According to rVV10, Ni2PdCo [P4/mmm] has a density of states within about 0.2 eV of the Fermi level of 1.118 states/eV per atom, a mean Fermi velocity of 3.049 10⁵ m/s, a spin polarisation near the Fermi level of -65.79 % and a largest spin moment on one atom of 1.759 μB.
According to GGA-PBEsol, a (100)-oriented surface of TiNb2HfO8 [Cmm2] (10.1 Å film) (remark: doubtful: the cell isn't fully relaxed) has a density of states within about 0.2 eV of the Fermi level of 0.378 states/eV per atom, a spin polarisation near the Fermi level of 32.48 % and a largest spin moment on one atom of 0.360 μB.
According to GGA-PBEsol, Zn2CdO3 [I4/mmm] has a density of states within about 0.2 eV of the Fermi level of 0.036 states/eV per atom.
At the rev-vdW-DF2 level, a (100)-oriented surface of Al2MgBaSi [Imm2] (9.0 Å film) shows a density of states within about 0.2 eV of the Fermi level of 0.311 states/eV per atom.
At the GGA-PBEsol level, a (110)-oriented surface of AuLa2Ge [Fm-3m] (7.9 Å film) shows a density of states within about 0.2 eV of the Fermi level of 1.008 states/eV per atom.
At the r²SCAN level, a (010)-oriented surface of Al5CuRh6 [Cmmm] (12.6 Å film) shows a density of states within about 0.2 eV of the Fermi level of 0.414 states/eV per atom.
According to HSE, Mo3VTa2 [P4/mmm] has a density of states within about 0.2 eV of the Fermi level of 0.627 states/eV per atom.
According to GGA-PBEsol, a (111)-oriented surface of In2Sc6O [Fm-3m] (5.1 Å film) has a density of states within about 0.2 eV of the Fermi level of 1.367 states/eV per atom.